r²SCAN+rVV10 predicts that a surface Mo atom (bonded to 10 Mo, and to C of the adsorbate; level with the adsorbate-free surface's top heavy atom) beside intact adsorbed CO2 on Mo(110) (clean surface) (surface concentration Γ = 0.89 nm⁻²) (remark: at best metastable, as a reacted form is lower) has a minimum Mo–Mo bond length of 2.68 Å, a longest Mo-Mo bond distance of 3.19 Å and a Mo–C bond length to the adsorbate of 2.10 Å.